First-principles data

crystal & space group & functional & remark & result \\
\hline
TiCu$_{3}$S$_{4}$ & #121 & PET-MAD-S 1.6 (machine-learned potential) & - & elastic constant C44 23.83 GPa; Poisson's ratio (Hill average) 0.401; longitudinal speed of sound in a polycrystal 5.136 km/s; transverse speed of sound in a polycrystal 2.092 km/s; elastic Debye temperature 268.2 K \\
InGaS$_{3}$ & #194 & GGA-PBEsol & - & elastic constant C44 37.12 GPa; Poisson's ratio (Hill average) 0.347; longitudinal speed of sound in a polycrystal 5.107 km/s; transverse speed of sound in a polycrystal 2.469 km/s; elastic Debye temperature 299.9 K \\
Hg$_{5}$MgS$_{4}$Te$_{2}$ & #156 & GGA-PBEsol & - & elastic constant C44 12.08 GPa; Poisson's ratio (Hill average) 0.373; longitudinal speed of sound in a polycrystal 3.136 km/s; transverse speed of sound in a polycrystal 1.413 km/s; elastic Debye temperature 156.8 K \\
TiMnRhGe & F-43m & HSEsol & - & elastic constant C44 148.6 GPa; Poisson's ratio (Hill average) 0.255; longitudinal speed of sound in a polycrystal 6.913 km/s; transverse speed of sound in a polycrystal 3.962 km/s; elastic Debye temperature 561.6 K \\
ordered Sn$_{0.4}$Ge$_{0.6}$S$_{0.4}$Se$_{0.6}$ & #160 & PET-MAD-S 1.6 (machine-learned potential) & doubtful: the cell is unstable against strain in DFT & elastic constant C44 28.63 GPa; Poisson's ratio (Hill average) 0.232; longitudinal speed of sound in a polycrystal 3.128 km/s; transverse speed of sound in a polycrystal 1.847 km/s; elastic Debye temperature 209.1 K \\
Li$_{6}$OTe$_{2}$ & #225 & GGA-PBEsol & - & elastic constant C44 13.17 GPa; Poisson's ratio (Hill average) 0.245; longitudinal speed of sound in a polycrystal 3.959 km/s; transverse speed of sound in a polycrystal 2.301 km/s; elastic Debye temperature 295.7 K \\
HfNiSi & #129 & PET-OMat-S (machine-learned potential) & - & elastic constant C44 101.3 GPa; Poisson's ratio (Hill average) 0.277; longitudinal speed of sound in a polycrystal 5.321 km/s; transverse speed of sound in a polycrystal 2.957 km/s; elastic Debye temperature 398.6 K \\
W$_{2}$TaAl & #131 & PET-OMAD-S (machine-learned potential) & - & elastic constant C44 88.10 GPa; Poisson's ratio (Hill average) 0.288; longitudinal speed of sound in a polycrystal 4.895 km/s; transverse speed of sound in a polycrystal 2.670 km/s; elastic Debye temperature 353.6 K \\
Hg3ZnSTe3 & R3m & GGA-PBEsol & - & elastic constant C44 10.70 GPa; Poisson's ratio (Hill average) 0.355; longitudinal speed of sound in a polycrystal 2.954 km/s; transverse speed of sound in a polycrystal 1.399 km/s; elastic Debye temperature 150.4 K \\
CdInAsS & #160 & PET-OMAD-S (machine-learned potential) & - & elastic constant C44 16.91 GPa; Poisson's ratio (Hill average) 0.336; longitudinal speed of sound in a polycrystal 3.984 km/s; transverse speed of sound in a polycrystal 1.981 km/s; elastic Debye temperature 221.7 K \\
BaPtGa3 & I4mm & PET-OMAD-S (machine-learned potential) & - & elastic constant C44 32.48 GPa; Poisson's ratio (Hill average) 0.324; longitudinal speed of sound in a polycrystal 3.482 km/s; transverse speed of sound in a polycrystal 1.776 km/s; elastic Debye temperature 213.6 K \\
TaCr & #221 & r²SCAN & - & elastic constant C44 34.85 GPa; Poisson's ratio (Hill average) 0.391; longitudinal speed of sound in a polycrystal 4.832 km/s; transverse speed of sound in a polycrystal 2.046 km/s; elastic Debye temperature 281.5 K \\
Y$_{2}$Zn$_{6}$In & #164 & PET-MAD-S 1.6 (machine-learned potential) & - & elastic constant C44 34.63 GPa; Poisson's ratio (Hill average) 0.337; longitudinal speed of sound in a polycrystal 3.940 km/s; transverse speed of sound in a polycrystal 1.954 km/s; elastic Debye temperature 246.6 K \\
SrMgPd$_{2}$Ga & #119 & PET-OMAD-S (machine-learned potential) & - & elastic constant C44 28.91 GPa; Poisson's ratio (Hill average) 0.353; longitudinal speed of sound in a polycrystal 4.015 km/s; transverse speed of sound in a polycrystal 1.914 km/s; elastic Debye temperature 234.7 K \\
TaV$_{2}$MoO$_{6}$ & #146 & SevenNet-l3i5 (machine-learned potential) & - & elastic constant C44 63.51 GPa; Poisson's ratio (Hill average) 0.330; longitudinal speed of sound in a polycrystal 5.709 km/s; transverse speed of sound in a polycrystal 2.879 km/s; elastic Debye temperature 420.2 K \\
InGa5TlSb7 & R3m & GGA-PBEsol & - & elastic constant C44 22.16 GPa; Poisson's ratio (Hill average) 0.281; longitudinal speed of sound in a polycrystal 3.653 km/s; transverse speed of sound in a polycrystal 2.015 km/s; elastic Debye temperature 213.9 K \\
Hf$_{3}$TiCN$_{2}$ & #107 & MACE-MPA-0 (machine-learned potential) & - & elastic constant C44 138.5 GPa; Poisson's ratio (Hill average) 0.247; longitudinal speed of sound in a polycrystal 6.044 km/s; transverse speed of sound in a polycrystal 3.505 km/s; elastic Debye temperature 493.9 K \\
TiCuAl$_{2}$ & #99 & PET-OMat-S (machine-learned potential) & - & elastic constant C44 95.73 GPa; Poisson's ratio (Hill average) 0.308; longitudinal speed of sound in a polycrystal 6.203 km/s; transverse speed of sound in a polycrystal 3.267 km/s; elastic Debye temperature 441.0 K \\
NbRu$_{3}$Si$_{4}$ & #146 & MACE-MPA-0 (machine-learned potential) & - & elastic constant C44 82.99 GPa; Poisson's ratio (Hill average) 0.296; longitudinal speed of sound in a polycrystal 6.700 km/s; transverse speed of sound in a polycrystal 3.604 km/s; elastic Debye temperature 500.1 K \\
TaPt$_{4}$ & #87 & SevenNet-l3i5 (machine-learned potential) & - & elastic constant C44 69.69 GPa; Poisson's ratio (Hill average) 0.391; longitudinal speed of sound in a polycrystal 4.108 km/s; transverse speed of sound in a polycrystal 1.739 km/s; elastic Debye temperature 232.8 K \\
Mg$_{2}$Al$_{2}$S$_{3}$Te$_{2}$ & #164 & MACE-MPA-0+D3(BJ) (machine-learned potential) & - & elastic constant C44 10.72 GPa; Poisson's ratio (Hill average) 0.294 \\
chalcopyrite LiGaSe$_{2}$ & - & SevenNet-0 (machine-learned potential) & - & elastic constant C44 21.53 GPa; highest zone-centre vibration of the computed cell 280.4 cm⁻¹; Poisson's ratio (Hill average) 0.300; longitudinal speed of sound in a polycrystal 3.579 km/s; transverse speed of sound in a polycrystal 1.914 km/s; elastic Debye temperature 219.9 K \\
Cd4HgSe2Te3 & R3m & Stillinger-Weber (force field) & - & elastic constant C44 19.84 GPa; Poisson's ratio (Hill average) 0.297; longitudinal speed of sound in a polycrystal 3.460 km/s; transverse speed of sound in a polycrystal 1.860 km/s; elastic Debye temperature 196.1 K \\
Ba$_{2}$Li$_{2}$CoO$_{2}$Se$_{2}$ & #139 & PET-OMat-S (machine-learned potential) & doubtful: it relaxed to a cell whose proportions differ from the given one's by over 8% & elastic constant C44 37.48 GPa; Poisson's ratio (Hill average) 0.256; longitudinal speed of sound in a polycrystal 4.489 km/s; transverse speed of sound in a polycrystal 2.571 km/s; elastic Debye temperature 315.0 K \\